Computed values

| Formula | Symmetry | Case | measured | Method | Formation energy [eV/atom] |
|---|---|---|---|---|---|
| monoclinic Sc<sub>3</sub>WO<sub>7</sub> | C2 | no spin | - | r2SCAN meta-GGA | -3.3 |
| BaCu2S2 | I4/mmm | - | - | r2SCAN+rVV10 | -1.1 |
| rhombohedral Mg<sub>4</sub>TeSe<sub>3</sub> | R-3m | - | - | r2SCANh | -1.4 |
| rhombohedral Mn<sub>3</sub>WO<sub>6</sub> | R3 | - | - | r2SCAN meta-GGA | -2.1 |
| hexagonal Sc<sub>2</sub>GaS | P6<sub>3</sub>/mmc | - | - | r2SCAN+rVV10 | -1.4 |
| tetragonal SrBiS<sub>2</sub>F | P4/nmm | - | - | HSE06+D3 | -2.0 |
| orthorhombic Zr<sub>3</sub>GaO | Pnma | - | - | r2SCAN+rVV10 | -1.5 |
| Th2S3-type titanium(III) oxide | Pnma | - | Ti2O3 (R-3c): formation enthalpy -1520 kJ/mol (298 K) | HSEsol | -3.2 |
| monoclinic Bi<sub>5</sub>Fe<sub>2</sub>O<sub>12</sub> | C2/m | - | - | r2SCAN+rVV10 | -1.3 |
| orthorhombic PtAsS | Pca2<sub>1</sub> | - | - | r2SCAN meta-GGA | -0.4 |
| orthorhombic potassium metavanadate (KVO<sub>3</sub>) | Pbcm | - | formation enthalpy -1170 kJ/mol (orthorhombic) | r2SCAN+rVV10 | -2.6 |
| orthorhombic Ca<sub>2</sub>ZnTeS<sub>2</sub> | Cmc2<sub>1</sub> | - | - | HSE06 hybrid DFT | -1.5 |
| Zr30Sn18Si5Sb | R-3m | - | - | r2SCAN meta-GGA | -0.8 |
| monoclinic K<sub>6</sub>Co<sub>2</sub>O<sub>7</sub> | P2<sub>1</sub>/c | - | - | r2SCAN+U | -1.5 |
| tetragonal La<sub>4</sub>Ga<sub>2</sub>O | I4/mmm | - | - | r2SCAN+rVV10 | -1.2 |
| Sc5Ru6Sn | Cmmm | - | - | r2SCAN meta-GGA | -0.5 |